DFT results

step HCHO* → CH₂* + O* on COD-precovered Ru(0001) (1.3 COD/nm²), 1.59 nm² cell, cod: 1,5-cyclooctadiene
functional: r²SCAN+rVV10//rev-vdW-DF2
remark: the same calculation in rev-vdW-DF2 missed its lab check on clean surfaces' barriers; any barrier to entering the layer is left out
energy of the activated complex relative to the reactant in the gas phase: -0.70 eV